N on the O site adjacent to N on the O site in monoclinic hafnium oxide (charge +2, spin 1, on the O site with 3 Hf at a mean 2.08 Å and the O site with 3 Hf at a mean 2.08 Å, about C1 symmetry, nucleus: Hf with 6 O at 2.06 to 2.22 Å and 1 N at 2.26 Å, 2.26 Å from the atom with the most spin) was studied in r²SCAN on HSE06 geometries (remark: the isotropic part lacks core polarization), where its A_iso(¹⁷⁷Hf) equals 29.5 MHz and its dipolar ¹⁷⁷Hf hyperfine coupling constant T (A∥ = a_iso + 2T) equals 3.48 MHz.